Relaxed structures from a DFT study of In on Si's site near the interface of amorphous SiO2 on amorphous InGaZnO4

They can include metastable forms and reference structures, such as a clean host or a free molecule. Learned potentials proposed many of the starting structures, and made any amorphous part.

A periodic cell (Ga20In21O150Si34Zn20, charge -1), relaxed in r2SCAN:
245
Lattice="11 0 0 0 11 0 0 0 26.3236" pbc="T T T"
O 6.859 4.548 0.029
Si 9.312 10.08 0.108
O 4.731 10.299 0.112
O 7.619 9.976 0.168
O 9.752 0.56 0.414
O 6.713 1.899 0.431
O 1.544 7.484 0.533
O 4.621 3.762 0.615
Zn 0.456 5.792 0.615
Ga 6.281 0.161 0.742
Zn 8.833 2.147 0.675
O 2.142 2.51 0.754
O 2.062 10.436 0.815
In 5.409 5.811 0.965
O 9.556 6.035 1.034
O 6.677 7.463 1.18
O 9.997 9.056 1.188
Ga 0.919 8.754 1.916
Zn 2.992 3.905 2
In 8.667 7.58 1.97
In 1.879 1.023 2.219
O 9.044 3.26 2.217
O 1.069 4.759 2.222
O 6.085 10.813 2.505
O 4.309 5.437 2.698
Zn 4.626 9.418 2.689
O 2.685 8.49 2.833
Ga 10.687 3.65 2.904
O 10.929 7.513 3.104
O 0.734 10.294 3.141
O 6.021 2.896 3.162
O 3.515 10.96 3.291
O 0.447 2.052 3.353
O 3.156 2.566 3.443
Zn 7.875 2.534 3.546
Zn 3.659 7.033 3.737
O 8.177 8.598 3.713
Ga 5.586 4.561 3.796
O 7.054 5.684 3.91
Zn 0.784 5.952 3.942
Zn 7.408 10.337 3.928
In 5.035 1.251 3.982
O 5.147 8.241 4.194
Ga 2.249 9.887 4.158
O 8.58 0.86 4.271
O 10.354 4.581 4.523
In 10.665 0.647 4.709
In 9.967 8.236 4.838
O 2.423 6.187 4.931
Zn 6.826 7.452 4.869
Ga 2.598 2.278 5.187
O 6.103 10.923 5.266
O 1.817 0.615 5.38
In 8.402 5.018 5.424
O 4.803 4.672 5.45
O 7.325 3.197 5.554
O 2.757 9.039 5.68
O 10.808 9.834 5.755
O 4.32 1.984 5.905
O 8.592 7.047 5.919
Zn 4.987 9.344 5.922
O 0.198 7.01 6.111
O 1.889 3.631 6.245
O 10.134 1.928 6.328
Ga 3.185 5.043 6.294
In 7.965 1.314 6.409
Zn 10.905 3.723 6.378
Ga 1.909 7.58 6.487
Ga 5.659 3.554 6.718
O 6.197 7.971 6.869
O 8.332 10.391 7.071
In 2.087 10.54 7.232
O 9.448 4.807 7.292
O 3.037 6.458 7.435
O 6.203 1.907 7.639
O 6.651 4.952 7.616
Ga 10.048 6.644 7.566
Zn 10.148 9.832 7.619
O 4.295 10.227 7.553
Ga 4.582 1.044 7.651
Ga 7.564 8.864 7.716
O 4.032 3.963 7.864
O 1.557 8.664 8.088
O 2.819 1.34 8.182
Zn 5.714 6.655 8.327
O 0.395 0.082 8.375
Zn 10.413 1.721 8.361
O 9.224 8.157 8.36
O 8.521 2.22 8.507
Ga 2.429 3.103 8.48
Ga 8.009 4.068 8.597
O 0.589 3.311 8.719
O 0.385 6.137 8.777
In 2.271 7.022 9.39
O 4.39 7.714 9.439
O 6.918 9.348 9.389
Ga 6.86 1.561 9.568
O 5.119 0.788 9.693
In 4.841 9.684 9.67
Zn 4.85 4.13 9.787
Ga 10.862 4.675 9.793
O 6.664 3.428 9.934
O 9.002 4.91 9.939
Zn 0.916 9.767 9.882
O 3.166 3.119 10.236
O 6.444 6.374 10.307
O 3.573 5.624 10.453
O 2.909 10.169 10.527
O 10.17 10.357 10.546
In 8.513 9.183 10.698
In 3.172 1.197 10.882
O 1.269 8.135 10.934
O 7.813 0.886 11.019
Ga 7.973 5.875 11.188
Ga 4.858 6.837 11.201
O 0.735 5.128 11.321
O 10.003 2.686 11.398
Ga 10.464 0.89 11.588
O 9.07 7.284 11.635
Zn 2.711 4.492 11.741
O 1.264 1.094 11.761
In 7.951 2.866 11.848
O 4.728 8.592 12.055
O 5.775 2.465 12.291
In 0.276 6.925 12.403
In 2.587 9.206 12.453
O 7.49 9.338 12.521
O 7.578 4.77 12.598
Zn 0.182 3.781 12.775
O 4.736 5.775 12.792
O 3.701 0.878 12.928
Zn 7.87 0.232 13.027
O 2.123 3.574 13.207
O 9.871 10.973 13.16
O 2.172 7.335 13.271
Si 5.142 1.485 13.464
Zn 8.539 7.986 13.541
Ga 5.798 9.238 13.491
O 5.995 0.093 13.685
In 5.835 4.206 13.742
O 10.364 5.454 13.658
O 10.413 8.422 13.675
O 1.344 10.286 13.837
In 1.833 1.611 13.866
O 8.177 2.025 13.866
Si 10.773 9.951 14.073
O 10.816 2.419 14.166
In 3.776 6.722 14.365
O 6.819 8.061 14.613
O 5.065 2.518 14.692
O 4.163 8.902 14.689
Si 9.383 2.431 14.89
Si 9.765 5.339 15.146
O 5.948 5.643 15.229
O 9.005 3.94 15.384
O 8.6 6.491 15.35
Si 6.999 6.777 15.623
O 10.24 10.104 15.604
O 2.218 1.691 15.84
O 3.104 5.838 15.974
O 9.473 1.537 16.24
O 10.969 5.496 16.209
Si 4.102 9.515 16.231
O 5.308 10.568 16.319
O 7.813 10.625 16.638
O 2.744 10.246 16.687
Si 9.387 10.984 16.651
Si 2.477 0.82 17.12
O 4.316 3.711 17.15
O 6.738 7.118 17.186
O 4.394 8.306 17.245
Si 6.437 0.141 17.306
Si 3.487 5.088 17.308
O 6.254 1.748 17.422
Si 0.497 5.374 17.715
O 3.752 1.31 18.022
Si 4.887 2.457 17.971
O 2 4.802 17.964
Si 5.37 7.306 18.053
O 9.939 10.691 18.141
O 1.24 0.909 18.163
O 4.478 5.982 18.286
O 0.433 6.889 18.317
O 10.463 4.444 18.556
O 6.322 10.515 18.802
Si 10.924 0.628 19.015
O 10.056 1.955 19.35
O 5.266 2.979 19.473
O 5.867 7.982 19.452
O 2.487 7.991 19.611
Si 1.025 7.296 19.745
Si 10.299 3.467 19.822
Si 5.821 9.534 19.966
O 4.266 9.799 20.35
O 0.342 10.944 20.413
O 3.11 4.066 20.524
O 0.053 8.338 20.51
O 0.636 3.441 20.73
Si 4.677 3.777 20.725
O 1.193 5.981 20.661
O 9.062 3.992 20.753
Si 3.249 8.671 20.874
O 5.367 5.231 20.954
Si 1.715 4.544 21.149
Si 0.562 9.649 21.327
O 6.653 9.782 21.321
O 3.986 7.492 21.721
O 2.113 9.415 21.754
O 4.888 2.913 22.077
Si 5.015 6.309 22.105
Si 8.77 3.906 22.334
O 6.437 6.949 22.488
O 7.479 2.988 22.611
O 10.757 9.828 22.696
O 1.867 4.68 22.75
O 8.868 8.011 22.871
Si 6.69 10.332 22.854
O 6.011 0.791 23
O 8.501 5.373 23.032
Si 6.043 2.391 23.07
O 10.112 3.379 23.064
O 8.271 10.57 23.171
Si 7.829 6.846 23.257
O 4.361 5.483 23.365
Si 9.396 9.451 23.433
Si 2.896 5.029 23.93
O 6.02 9.315 23.891
O 5.711 2.888 24.575
Si 10.547 3.418 24.628
O 2.368 6.336 24.747
O 2.947 3.678 24.833
O 0.717 2.328 24.857
O 7.58 6.895 24.869
O 9.704 9.398 25.01
O 2.836 9.075 25.098
O 2.981 0.913 25.151
O 10.895 4.913 25.206
O 9.119 3.163 25.394
Si 2.226 2.352 25.465
In 8.698 5.255 25.698
Si 2.751 7.566 25.734
In 6.194 8.432 25.689
Si 3.137 10.466 25.925
Si 5.921 3.214 26.142
O 4.304 7.277 26.223

A periodic cell (Ga20In21O150Si34Zn20, charge +1), relaxed in r2SCAN:
245
Lattice="11 0 0 0 11 0 0 0 26.3236" pbc="T T T"
O 6.892 4.551 0.046
Si 9.343 10.098 0.113
O 4.741 10.288 0.118
O 7.648 9.974 0.171
O 6.727 1.895 0.423
O 9.78 0.562 0.497
O 1.559 7.474 0.515
Zn 8.842 2.155 0.613
O 4.645 3.759 0.6
Zn 0.458 5.789 0.577
Ga 6.298 0.153 0.729
O 2.16 2.496 0.734
O 2.079 10.408 0.812
In 5.41 5.813 0.935
O 9.553 6.027 1.005
O 6.626 7.504 1.182
O 10.017 9.041 1.178
In 8.63 7.586 1.878
Ga 0.941 8.74 1.868
Zn 3.02 3.876 1.963
In 1.909 1.001 2.194
O 9.071 3.234 2.195
O 1.085 4.731 2.186
O 6.092 10.79 2.501
O 4.321 5.416 2.686
Zn 4.654 9.376 2.662
O 2.757 8.458 2.81
Ga 10.718 3.612 2.86
O 0.01 7.489 3.073
O 0.761 10.252 3.141
O 6.034 2.842 3.167
O 3.537 10.935 3.312
O 0.492 2.03 3.356
O 3.18 2.547 3.444
Zn 7.886 2.476 3.472
Zn 3.703 7.002 3.738
O 8.182 8.547 3.673
Ga 5.575 4.511 3.771
O 7.037 5.63 3.905
Zn 0.838 5.91 3.864
Zn 7.437 10.291 3.86
In 5.057 1.207 3.998
Ga 2.285 9.825 4.119
O 8.589 0.826 4.244
O 5.171 8.235 4.256
O 10.396 4.525 4.502
In 10.674 0.606 4.652
In 9.987 8.172 4.759
O 2.443 6.142 4.926
Zn 6.859 7.402 4.867
Ga 2.588 2.224 5.162
In 8.427 4.929 5.346
O 6.205 10.907 5.291
O 1.78 0.577 5.403
O 4.794 4.581 5.436
O 7.315 3.139 5.585
O 2.687 9.009 5.684
O 10.603 9.833 5.743
O 8.623 6.949 5.844
O 4.289 1.886 5.926
Zn 5.073 9.315 5.962
O 0.208 7.004 6.077
O 10.126 1.849 6.329
O 1.896 3.56 6.29
Zn 10.895 3.658 6.317
Ga 3.198 4.99 6.284
In 7.916 1.216 6.353
Ga 1.922 7.505 6.436
Ga 5.665 3.504 6.718
O 6.25 7.942 6.939
In 2.074 10.49 7.215
O 9.448 4.745 7.261
O 3.067 6.431 7.411
Ga 10.011 6.603 7.472
O 8.21 10.503 7.484
O 6.175 1.843 7.647
Zn 10.067 9.805 7.592
O 4.285 10.144 7.565
Ga 4.564 0.96 7.66
O 6.598 4.898 7.665
O 4.025 3.925 7.869
Ga 7.55 8.827 7.886
O 1.559 8.646 8.127
O 2.799 1.252 8.249
Zn 10.382 1.663 8.319
O 9.249 8.111 8.277
Ga 2.419 3.047 8.409
Zn 5.666 6.626 8.351
O 0.356 10.998 8.432
O 8.528 2.213 8.509
Ga 7.99 4.033 8.576
O 0.39 6.09 8.688
O 0.581 3.222 8.752
In 2.27 6.956 9.349
Ga 6.869 1.473 9.47
O 4.338 7.644 9.485
O 6.866 9.097 9.592
O 5.107 0.681 9.71
Ga 10.788 4.657 9.659
Zn 4.887 4.154 9.783
Zn 0.862 9.633 9.832
In 4.788 9.594 9.772
O 8.951 4.951 9.89
O 6.666 3.305 9.956
O 3.194 3.047 10.194
O 6.261 6.119 10.345
O 3.457 5.576 10.494
O 2.813 10.084 10.683
O 10.267 10.334 10.709
In 3.122 1.11 10.812
O 1.208 8.059 10.871
In 8.369 9.529 10.924
O 7.768 0.732 10.955
Ga 7.901 5.887 11.15
O 0.564 5.056 11.276
Ga 4.758 6.733 11.307
O 9.888 2.651 11.417
Zn 2.444 4.278 11.478
Ga 10.516 0.923 11.668
O 8.897 7.365 11.65
O 1.258 1.439 11.808
In 7.859 2.785 11.814
O 4.755 8.546 12.045
In 0.059 6.992 12.256
O 5.804 2.468 12.362
O 7.628 4.733 12.556
Zn 10.965 3.83 12.713
In 2.689 9.122 12.707
O 7.51 9.463 12.834
O 3.637 0.973 12.896
O 4.638 5.669 12.892
O 9.832 0.076 13.237
O 1.956 7.234 13.216
O 2.067 3.85 13.295
Zn 7.852 0.267 13.527
Si 5.071 1.501 13.475
O 10.352 5.521 13.641
Zn 8.474 7.917 13.621
O 10.347 8.487 13.622
Ga 5.707 9.173 13.588
O 5.914 0.133 13.746
In 5.932 4.277 13.783
O 1.293 10.353 13.775
In 1.827 1.694 13.881
O 8.163 2.129 13.973
O 10.819 2.528 14.135
In 2.868 5.623 14.06
Si 10.742 9.981 14.081
O 6.635 7.764 14.487
O 4.905 2.616 14.626
O 4.04 9.204 14.57
Si 9.416 2.539 14.953
Si 9.818 5.46 15.167
O 8.685 6.643 15.376
O 9.119 4.043 15.469
O 6.424 5.22 15.476
O 10.249 10.12 15.621
Si 7.019 6.668 15.652
O 2.265 1.867 15.834
O 3.53 5.947 15.874
O 0.093 5.639 16.144
O 9.586 1.584 16.238
Si 4.05 9.62 16.169
O 5.323 10.601 16.328
O 2.716 10.397 16.639
O 7.833 10.733 16.563
Si 9.421 0.034 16.667
Si 2.486 0.949 17.123
O 6.689 7.23 17.123
O 4.38 3.773 17.156
O 4.324 8.396 17.169
Si 6.452 0.199 17.296
Si 3.604 5.177 17.265
O 6.268 1.808 17.376
Si 0.561 5.485 17.685
O 2.075 4.926 17.804
O 3.764 1.407 18.022
Si 4.936 2.527 17.99
Si 5.33 7.438 17.996
O 1.21 1.051 18.104
O 9.947 10.756 18.158
O 4.495 6.088 18.289
O 0.494 6.982 18.307
O 10.538 4.515 18.487
O 6.385 10.611 18.801
Si 10.932 0.724 19.015
O 10.051 2.045 19.33
O 5.853 8.101 19.385
O 5.338 3.034 19.481
O 2.544 8.084 19.619
Si 1.087 7.38 19.746
Si 10.33 3.562 19.78
Si 5.854 9.627 19.959
O 0.406 0.027 20.383
O 4.306 9.908 20.364
O 3.147 4.107 20.451
O 0.104 8.414 20.506
O 1.258 6.038 20.622
O 0.674 3.507 20.669
Si 4.712 3.844 20.715
O 9.112 4.116 20.718
O 5.376 5.308 20.942
Si 3.297 8.768 20.889
Si 1.765 4.592 21.105
Si 0.602 9.734 21.318
O 6.704 9.824 21.31
O 4.035 7.585 21.732
O 2.149 9.505 21.761
O 4.903 2.989 22.074
Si 5.042 6.378 22.107
Si 8.805 3.971 22.297
O 7.503 3.057 22.546
O 6.475 6.997 22.489
O 1.921 4.691 22.706
O 10.766 9.921 22.665
Si 6.712 10.386 22.842
O 6.041 0.85 22.948
O 8.908 8.063 22.888
Si 6.08 2.448 23.033
O 10.14 3.411 23.018
O 8.54 5.419 23.051
O 8.284 10.618 23.194
Si 7.866 6.899 23.26
O 4.386 5.54 23.363
Si 9.429 9.515 23.43
Si 2.928 5.037 23.905
O 6.016 9.383 23.88
O 5.772 2.926 24.554
Si 10.566 3.419 24.584
O 2.362 6.325 24.73
O 0.735 2.331 24.829
O 2.971 3.678 24.807
O 7.599 6.935 24.875
O 9.765 9.469 25.004
O 2.993 0.904 25.146
O 2.845 9.071 25.08
O 10.904 4.909 25.185
O 9.13 3.154 25.338
Si 2.245 2.351 25.436
In 8.713 5.253 25.643
Si 2.759 7.558 25.703
In 6.181 8.45 25.651
Si 3.15 10.455 25.909
Si 5.952 3.22 26.126
O 4.312 7.268 26.187

A periodic cell (Ga20In21O150Si34Zn20, net moment 1 μB), relaxed in r2SCAN:
245
Lattice="11 0 0 0 11 0 0 0 26.3236" pbc="T T T"
O 6.894 4.551 0.029
O 7.665 9.977 0.142
Si 9.361 10.097 0.085
O 4.759 10.295 0.094
O 6.74 1.891 0.422
O 9.796 0.563 0.461
O 1.566 7.47 0.515
Zn 8.853 2.15 0.621
O 4.653 3.753 0.599
Zn 0.469 5.781 0.592
Ga 6.312 0.148 0.729
O 2.162 2.5 0.733
O 2.096 10.422 0.805
In 5.425 5.809 0.952
O 9.565 6.018 1.008
O 10.031 9.036 1.144
O 6.669 7.482 1.16
In 8.669 7.585 1.896
Ga 0.943 8.73 1.886
Zn 3.005 3.884 1.978
In 1.896 1.002 2.196
O 9.057 3.232 2.197
O 1.074 4.729 2.198
O 6.088 10.779 2.492
O 4.31 5.411 2.679
Zn 4.639 9.381 2.679
O 2.733 8.463 2.812
Ga 10.705 3.608 2.87
O 10.97 7.484 3.065
O 0.751 10.253 3.13
O 6.02 2.835 3.158
O 0.467 2.017 3.347
O 3.527 10.938 3.303
O 3.161 2.547 3.445
Zn 7.873 2.465 3.477
Zn 3.682 7.003 3.738
O 8.18 8.554 3.667
Ga 5.562 4.502 3.773
O 7.025 5.621 3.885
Zn 0.796 5.914 3.91
Zn 7.413 10.286 3.884
In 5.045 1.206 4.002
Ga 2.268 9.846 4.134
O 8.571 0.817 4.243
O 5.165 8.221 4.233
O 10.376 4.515 4.505
In 10.655 0.61 4.679
In 9.971 8.18 4.776
O 2.434 6.133 4.911
Zn 6.846 7.398 4.855
Ga 2.578 2.225 5.168
In 8.408 4.923 5.339
O 6.161 10.893 5.287
O 1.78 0.573 5.394
O 4.781 4.585 5.432
O 7.287 3.136 5.581
O 2.727 9.005 5.668
O 10.662 9.816 5.744
O 8.6 6.944 5.827
O 4.282 1.899 5.925
O 0.203 6.963 6.043
Zn 5.022 9.304 5.962
O 10.088 1.86 6.327
O 1.876 3.563 6.282
Ga 3.179 4.999 6.277
In 7.909 1.228 6.373
Zn 10.871 3.65 6.352
Ga 1.905 7.527 6.456
Ga 5.638 3.498 6.719
O 6.222 7.945 6.925
In 2.05 10.481 7.228
O 9.408 4.742 7.256
O 3.067 6.43 7.407
O 8.25 10.46 7.375
Ga 10.005 6.591 7.461
Zn 10.106 9.768 7.617
O 4.267 10.159 7.582
Ga 4.545 0.973 7.669
O 6.158 1.848 7.664
O 6.563 4.889 7.678
O 3.999 3.918 7.857
Ga 7.54 8.833 7.852
O 1.52 8.609 8.054
O 2.781 1.267 8.239
Zn 10.354 1.639 8.338
Zn 5.617 6.644 8.331
O 9.221 8.087 8.262
O 0.361 0.004 8.412
Ga 2.38 3.056 8.393
O 8.485 2.205 8.549
Ga 7.964 4.033 8.579
O 0.54 3.233 8.724
O 0.37 6.078 8.677
In 2.229 6.994 9.346
Ga 6.827 1.506 9.528
O 4.309 7.679 9.475
O 6.854 9.194 9.545
O 5.072 0.72 9.734
Ga 10.773 4.657 9.677
Zn 4.829 4.174 9.755
In 4.769 9.625 9.777
O 8.928 4.955 9.883
Zn 0.858 9.705 9.916
O 6.605 3.338 10.002
O 3.136 3.071 10.181
O 6.263 6.2 10.32
O 3.455 5.591 10.473
O 2.814 10.113 10.685
O 10.177 10.408 10.668
In 3.058 1.135 10.79
O 1.239 8.076 10.9
In 8.34 9.548 10.916
O 7.677 0.813 11.067
Ga 7.901 5.953 11.106
O 0.561 5.086 11.271
Ga 4.739 6.767 11.274
O 9.877 2.704 11.409
Zn 2.42 4.313 11.477
Ga 10.45 0.959 11.648
O 8.906 7.407 11.614
O 1.21 1.427 11.796
In 7.864 2.871 11.825
O 4.725 8.563 12.039
In 0.062 7.008 12.252
O 5.747 2.616 12.493
O 7.622 4.824 12.536
Zn 10.95 3.856 12.733
In 2.636 9.073 12.67
O 7.449 9.463 12.8
O 3.601 1.047 12.879
O 4.601 5.743 12.888
O 9.818 0.112 13.24
O 2.068 3.845 13.292
O 1.89 7.252 13.328
Zn 7.813 0.325 13.372
Si 5.024 1.501 13.478
O 10.32 5.546 13.645
Zn 8.459 7.95 13.593
O 10.317 8.517 13.602
Ga 5.694 9.171 13.582
O 5.876 0.167 13.741
In 5.952 4.454 13.774
O 1.283 10.357 13.762
In 1.76 1.687 13.865
O 8.148 2.182 13.945
In 2.818 5.628 14.065
Si 10.723 10.006 14.06
O 10.813 2.54 14.184
O 6.654 7.774 14.514
O 4.941 2.686 14.612
O 4.04 9.197 14.571
Si 9.387 2.552 14.953
Si 9.821 5.471 15.177
O 8.719 6.669 15.439
O 9.114 4.059 15.487
O 6.465 5.243 15.523
O 10.26 10.141 15.613
Si 7.059 6.698 15.689
O 2.457 1.812 15.757
O 3.595 5.88 15.849
O 0.127 5.61 16.131
O 9.497 1.585 16.241
Si 4.047 9.588 16.167
O 5.315 10.576 16.342
O 7.83 10.666 16.606
Si 9.407 0.028 16.655
O 2.719 10.357 16.674
Si 2.527 0.934 17.087
O 4.41 3.724 17.156
Si 3.643 5.137 17.248
O 6.712 7.253 17.162
O 4.319 8.358 17.166
Si 6.452 0.156 17.309
O 6.274 1.767 17.392
Si 0.597 5.461 17.668
O 2.109 4.897 17.786
O 1.198 1.106 17.995
Si 4.948 2.486 18.014
Si 5.332 7.419 18.004
O 3.768 1.377 18.056
O 9.967 10.758 18.141
O 4.523 6.048 18.283
O 0.537 6.961 18.286
O 10.575 4.503 18.491
O 6.364 10.585 18.821
Si 10.975 0.727 18.96
O 10.09 2.03 19.335
O 5.816 8.079 19.412
O 5.35 3.015 19.497
O 2.564 8.069 19.628
Si 1.103 7.37 19.729
Si 10.357 3.549 19.78
Si 5.84 9.605 19.981
O 0.511 0.013 20.301
O 3.159 4.112 20.448
O 4.303 9.9 20.414
O 0.109 8.412 20.467
O 1.26 6.036 20.622
O 0.691 3.504 20.686
Si 4.721 3.838 20.72
O 9.125 4.091 20.707
Si 3.297 8.746 20.913
O 5.392 5.299 20.952
Si 1.779 4.596 21.109
Si 0.611 9.735 21.272
O 6.71 9.801 21.319
O 4.031 7.561 21.755
O 2.133 9.466 21.779
O 4.901 2.987 22.083
Si 5.058 6.367 22.119
Si 8.812 3.963 22.288
O 7.504 3.055 22.542
O 6.489 7 22.484
O 10.729 9.969 22.583
O 1.946 4.704 22.707
Si 6.703 10.375 22.847
O 6.034 0.843 22.931
O 8.921 8.071 22.865
Si 6.082 2.44 23.034
O 10.142 3.405 23.018
O 8.555 5.422 23.014
Si 7.887 6.899 23.244
O 8.27 10.621 23.205
O 4.415 5.529 23.379
Si 9.433 9.529 23.402
Si 2.948 5.039 23.914
O 6.008 9.372 23.881
O 5.779 2.907 24.555
Si 10.573 3.422 24.585
O 2.385 6.331 24.731
O 0.746 2.336 24.821
O 2.982 3.678 24.807
O 7.63 6.934 24.857
O 9.8 9.484 24.968
O 3.003 0.909 25.135
O 2.857 9.072 25.083
O 10.914 4.913 25.178
O 9.14 3.156 25.343
Si 2.253 2.353 25.438
In 8.72 5.254 25.653
Si 2.772 7.561 25.714
In 6.199 8.443 25.656
Si 3.165 10.462 25.906
Si 5.958 3.214 26.128
O 4.324 7.27 26.201

A periodic cell (Ga20In21O150Si34Zn20, charge -1), relaxed in r2SCAN:
245
Lattice="11 0 0 0 11 0 0 0 26.3236" pbc="T T T"
O 6.878 4.561 0.034
Si 9.318 10.087 0.113
O 4.755 10.315 0.051
O 7.626 9.984 0.165
O 9.765 0.564 0.421
O 6.721 1.902 0.411
O 1.533 7.492 0.511
Zn 8.837 2.154 0.628
O 4.633 3.765 0.585
Zn 0.444 5.79 0.604
Ga 6.283 0.166 0.736
O 2.156 2.519 0.726
O 2.102 10.457 0.795
In 5.398 5.817 0.949
O 9.539 6.036 0.996
O 6.639 7.487 1.164
O 9.988 9.052 1.192
In 8.634 7.575 1.92
Ga 0.914 8.715 1.917
Zn 2.977 3.897 1.992
In 1.896 1.014 2.196
O 9.024 3.239 2.197
O 1.048 4.736 2.199
O 6.07 10.778 2.491
O 4.291 5.408 2.676
Zn 4.635 9.374 2.709
O 2.712 8.46 2.813
Ga 10.676 3.612 2.87
O 5.995 2.834 3.141
O 10.943 7.471 3.076
O 0.743 10.252 3.122
O 0.424 2.004 3.303
O 3.521 10.936 3.296
O 3.127 2.543 3.442
Zn 7.854 2.479 3.505
Zn 3.658 6.999 3.743
O 8.157 8.555 3.681
Ga 5.552 4.501 3.77
O 7.013 5.622 3.887
Zn 0.765 5.908 3.949
Zn 7.398 10.288 3.897
In 5.038 1.203 4.008
Ga 2.256 9.857 4.138
O 8.56 0.815 4.246
O 5.147 8.202 4.235
O 10.349 4.512 4.503
In 10.648 0.608 4.666
In 9.951 8.185 4.79
O 2.425 6.121 4.912
Zn 6.828 7.393 4.88
Ga 2.577 2.224 5.183
O 6.131 10.871 5.279
O 1.776 0.567 5.374
O 4.769 4.574 5.426
In 8.379 4.927 5.373
O 7.287 3.121 5.543
O 2.72 9.001 5.66
O 10.671 9.817 5.74
O 8.59 6.948 5.828
O 4.282 1.899 5.915
O 0.2 6.961 6.033
Zn 5.006 9.294 5.972
O 10.118 1.855 6.313
O 1.871 3.571 6.269
Ga 3.177 4.995 6.287
In 7.94 1.243 6.389
Zn 10.875 3.651 6.355
Ga 1.902 7.529 6.464
Ga 5.629 3.494 6.721
O 6.218 7.936 6.922
O 9.432 4.747 7.247
In 2.035 10.48 7.229
O 8.248 10.44 7.343
O 3.069 6.433 7.405
Ga 10.022 6.587 7.471
O 6.153 1.83 7.63
O 6.604 4.902 7.601
Zn 10.107 9.764 7.621
O 4.248 10.145 7.582
Ga 4.532 0.958 7.678
O 4.005 3.919 7.864
Ga 7.541 8.821 7.853
O 1.518 8.605 8.048
O 2.762 1.274 8.181
O 9.229 8.083 8.249
Zn 10.366 1.645 8.35
Ga 2.391 3.048 8.422
Zn 5.641 6.633 8.353
O 0.348 10.997 8.423
O 8.495 2.215 8.47
Ga 7.96 4.039 8.579
O 0.549 3.236 8.727
O 0.395 6.072 8.667
In 2.245 6.995 9.356
Ga 6.814 1.507 9.479
O 4.32 7.668 9.481
O 6.855 9.166 9.542
O 5.048 0.719 9.694
Ga 10.775 4.663 9.673
Zn 4.838 4.156 9.809
In 4.771 9.617 9.793
O 6.627 3.348 9.915
O 8.937 4.974 9.861
Zn 0.877 9.724 9.95
O 3.143 3.056 10.194
O 6.271 6.17 10.322
O 3.462 5.582 10.489
O 2.823 10.13 10.714
O 10.222 10.401 10.739
O 7.706 0.76 10.921
In 3.123 1.148 10.904
O 1.239 8.068 10.887
In 8.333 9.615 10.914
Ga 7.903 5.902 11.148
O 0.557 5.077 11.271
Ga 4.761 6.746 11.303
O 9.835 2.673 11.412
Zn 2.414 4.308 11.491
O 8.902 7.376 11.634
Ga 10.48 0.964 11.707
O 1.231 1.47 11.84
In 7.806 2.774 11.828
O 4.742 8.564 12.036
O 5.754 2.49 12.323
In 0.069 7.017 12.261
O 7.605 4.742 12.539
Zn 10.909 3.862 12.712
In 2.654 9.087 12.706
O 7.483 9.485 12.803
O 4.657 5.709 12.898
O 3.613 1.041 12.964
O 9.822 0.115 13.295
O 2.084 3.876 13.311
O 1.922 7.241 13.304
Si 5.073 1.567 13.506
Zn 7.831 0.284 13.562
O 10.313 5.554 13.646
Zn 8.458 7.943 13.573
O 10.326 8.513 13.629
Ga 5.705 9.216 13.57
O 5.89 0.166 13.739
In 5.921 4.273 13.803
O 1.291 10.354 13.777
In 1.806 1.755 13.918
O 8.143 2.166 13.995
In 2.89 5.64 14.064
Si 10.739 10 14.09
O 10.802 2.565 14.152
O 6.644 7.823 14.508
O 4.04 9.21 14.57
O 4.953 2.629 14.697
Si 9.404 2.568 14.961
Si 9.8 5.488 15.171
O 8.684 6.674 15.415
O 9.115 4.069 15.502
O 6.41 5.271 15.475
Si 7.018 6.707 15.65
O 10.277 10.133 15.651
O 2.139 1.885 15.893
O 3.498 5.975 15.901
O 0.09 5.659 16.144
Si 4.046 9.636 16.154
O 9.57 1.607 16.255
O 5.321 10.611 16.334
O 2.715 10.412 16.634
O 7.836 10.741 16.56
Si 9.425 0.054 16.663
Si 2.461 0.956 17.133
O 6.684 7.26 17.134
O 4.367 3.8 17.186
O 4.311 8.424 17.181
Si 6.455 0.213 17.283
Si 3.593 5.202 17.278
O 6.274 1.82 17.386
Si 0.555 5.506 17.676
O 2.065 4.95 17.839
O 3.762 1.414 18.011
Si 4.928 2.532 17.974
Si 5.321 7.459 17.988
O 1.245 0.993 18.205
O 9.927 10.776 18.171
O 4.482 6.115 18.308
O 0.482 7.004 18.309
O 10.526 4.548 18.494
O 6.397 10.623 18.796
Si 10.915 0.723 19.04
O 10.053 2.066 19.328
O 5.838 8.115 19.392
O 5.331 3.023 19.48
O 2.537 8.126 19.602
Si 1.092 7.4 19.735
Si 10.322 3.583 19.772
Si 5.858 9.643 19.948
O 0.305 0.04 20.448
O 4.315 9.937 20.372
O 3.136 4.087 20.467
O 0.107 8.417 20.517
O 1.292 6.065 20.616
O 0.656 3.54 20.677
Si 4.706 3.832 20.708
O 9.099 4.123 20.715
O 5.356 5.304 20.935
Si 3.296 8.796 20.873
Si 1.762 4.61 21.103
Si 0.589 9.736 21.338
O 6.714 9.836 21.299
O 4.02 7.598 21.713
O 2.151 9.541 21.744
O 4.907 2.982 22.072
Si 5.024 6.387 22.085
Si 8.797 3.972 22.294
O 7.504 3.046 22.542
O 6.463 6.998 22.458
O 1.905 4.721 22.705
O 10.794 9.866 22.719
Si 6.729 10.382 22.834
O 8.892 8.052 22.866
O 6.052 0.844 22.957
Si 6.079 2.444 23.034
O 10.131 3.421 23.02
O 8.518 5.418 23.039
Si 7.842 6.897 23.247
O 8.306 10.615 23.175
O 4.371 5.56 23.349
Si 9.424 9.488 23.438
Si 2.914 5.066 23.903
O 6.049 9.362 23.863
O 5.767 2.931 24.547
Si 10.559 3.437 24.59
O 2.357 6.359 24.724
O 0.735 2.354 24.82
O 2.963 3.707 24.798
O 7.573 6.933 24.856
O 9.72 9.412 25.015
O 2.995 0.936 25.115
O 2.835 9.093 25.076
O 10.897 4.929 25.18
O 9.128 3.167 25.347
Si 2.244 2.376 25.434
In 8.697 5.266 25.645
Si 2.743 7.585 25.713
In 6.172 8.463 25.663
Si 3.155 10.488 25.891
Si 5.943 3.228 26.124
O 4.295 7.287 26.201
